Computed values

With GAM, we obtain for monoclinic Ca₄Sn₂S₃O₅ (Pm) (remark: doubtful) a directional harmonic mean hole mass ⟨1/m_h*⟩⁻¹ of 0.932 m_e. Calculations on a sheet of NiRe2O8 (P-3m1) (2 layers) with r2SCAN+rVV10 yield a directional harmonic mean hole mass ⟨1/m_h*⟩⁻¹ of 2.605 m_e and a largest atomic spin magnetic moment of 1.708 μ_B. Calculations on triclinic ordered AgAl₀.₅Ga₀.₅ClBr₃ (P1) with DFT-r2SCAN (remark: doubtful) yield a directional harmonic mean hole mass ⟨1/m_h*⟩⁻¹ of 2.505 m_e. Calculations on monoclinic MgZn₂Al₃Sb₃Te₃ (Cm) with DFT-HSE06 yield a directional harmonic mean hole mass ⟨1/m_h*⟩⁻¹ of 0.225 m_e and an excess enthalpy over a mechanical mixture of R3m ZnAlSbTe and R3m MgAlSbTe of 1.726 meV/atom. With rMS-RPBEl, we obtain for monoclinic Ga₃Al₂NP₄ (Cm) a directional harmonic mean hole mass ⟨1/m_h*⟩⁻¹ of 0.288 m_e. Calculations on monoclinic WMo₂S₆ (Cm) with rVV10 yield a directional harmonic mean hole mass ⟨1/m_h*⟩⁻¹ of 0.831 m_e. With GAM, we obtain for monoclinic TlCuBiCl₆ (C2) a directional harmonic mean hole mass ⟨1/m_h*⟩⁻¹ of 1.666 m_e and a largest atomic spin magnetic moment of 0.454 μ_B. With GFN1-xTB (tight binding), we obtain for monoclinic ordered Si₁.₅Ge₀.₅C₃ (Cm) a directional harmonic mean hole mass ⟨1/m_h*⟩⁻¹ of 0.628 m_e and an excess enthalpy over a mechanical mixture of Cm Si₂C₃ and Cm Ge₂C₃ of -52.42 meV/atom. With DFT-r2SCAN, we obtain for monoclinic Mg₂AgGaSeS₃ (Cm) a directional harmonic mean hole mass ⟨1/m_h*⟩⁻¹ of 2.261 m_e, a median photon energy of the optical transitions of 6.771 eV and an excess enthalpy over a mechanical mixture of I-42m Mg₂AgGaS₄ and I-42m Mg₂AgGaSe₄ of 3.649 meV/atom. With HISS, we obtain for tetragonal ordered Li₂TlI₀.₅Cl₂.₅ (I-42m) (remark: doubtful) a directional harmonic mean hole mass ⟨1/m_h*⟩⁻¹ of 1.784 m_e. With mBJ, we obtain for SnGe3S4Se4 (P222) a directional harmonic mean hole mass ⟨1/m_h*⟩⁻¹ of 2.740 m_e. Calculations on trigonal P₂WO₈ (P-3m1) with HSEsol (remark: doubtful) yield a directional harmonic mean hole mass ⟨1/m_h*⟩⁻¹ of 5.852 m_e. With DFT-PBEsol, we obtain for rhombohedral LaSc₃O₆ (R3) (remark: doubtful) a directional harmonic mean hole mass ⟨1/m_h*⟩⁻¹ of 2.121 m_e. Calculations on triclinic Ta₃VO₁₀ (P1) with vdW-DF yield a directional harmonic mean hole mass ⟨1/m_h*⟩⁻¹ of 4.000 m_e. Calculations on monoclinic Zn₂HfSnO₆ (P2₁/c) with DFT-PBEsol yield a directional harmonic mean hole mass ⟨1/m_h*⟩⁻¹ of 1.416 m_e. Calculations on monoclinic ordered W₀.₅Mo₀.₅S₀.₅Se₁.₅ (P2/m) with MS1 yield a directional harmonic mean hole mass ⟨1/m_h*⟩⁻¹ of 1.011 m_e. Calculations on tetragonal ordered NaIn₀.₅Ga₀.₅S₂ (I-4) with PBEsol+D3 yield a directional harmonic mean hole mass ⟨1/m_h*⟩⁻¹ of 0.646 m_e. Calculations on FrCuO2 (Cmcm) with DFT-PBEsol (remark: doubtful) yield a directional harmonic mean hole mass ⟨1/m_h*⟩⁻¹ of 3.027 m_e. Calculations on rhombohedral SnZrO₃ (R-3) with DFT-r2SCAN yield a directional harmonic mean hole mass ⟨1/m_h*⟩⁻¹ of 0.578 m_e. Calculations on tetragonal CsKPdH₄ (I-4m2) with AM05 (remark: doubtful) yield a directional harmonic mean hole mass ⟨1/m_h*⟩⁻¹ of 8.236 m_e. Calculations on an atomically thin sheet of trigonal FeC₆Sn₂N₆ (P-3) (1L) with DFT (LDA) (remark: doubtful) yield a directional harmonic mean hole mass ⟨1/m_h*⟩⁻¹ of 2.864 m_e. Calculations on Al4SeS3Cl4 (P3m1) with rev-vdW-DF2 yield a directional harmonic mean hole mass ⟨1/m_h*⟩⁻¹ of 1.259 m_e, a G_VRH of 14.27 GPa, a Young's modulus (Voigt–Reuss–Hill average) of 36.29 GPa, a stiffness matrix element C11 of 83.55 GPa, a stiffness matrix element C12 of 25.08 GPa and a stiffness matrix element C13 of 6.28 GPa. Calculations on tetragonal CaMgTe₂Mo₂O₁₂ (P-4) with SOGGA11 yield a directional harmonic mean hole mass ⟨1/m_h*⟩⁻¹ of 3.022 m_e and a median photon energy of the optical transitions of 6.933 eV. Calculations on orthorhombic BeZnTe₂ (Pna2₁) with DFT-PBEsol yield a directional harmonic mean hole mass ⟨1/m_h*⟩⁻¹ of 0.317 m_e, a G_VRH of 31.05 GPa, a Young's modulus (Voigt–Reuss–Hill average) of 78.37 GPa, a Poisson's ratio ν_H in the Hill approximation of 0.262 and a longitudinal sound velocity v_l (polycrystalline) of 4.175 km s⁻¹.